| crystal | space group | system | method | remark | surface energy γ [J m-2] |
|---|---|---|---|---|---|
| Ta4C2SbAs | P-6m2 | (11-20) surface, t_film = 8.3 Å | HSE12s | doubtful: it includes the strain energy of another functional's geometry | 2.3 |
| CaLaRh4In2 | P-6m2 | (11-20) surface, 6.8 Å film | PET-OMAD-S (machine-learned potential) | - | 1.1 |